Crystal; Space group; Case; Functional; Remark; Result
hexagonal Laves phase Be2Re; -; -; HSE; doubtful: it includes the strain energy of another functional's geometry; E_f -0.42 eV per atom
Sc7RuN8; Fmmm; close pair; r²SCAN; -; shortest Ru···Ru pair distance d_min 3.088 Å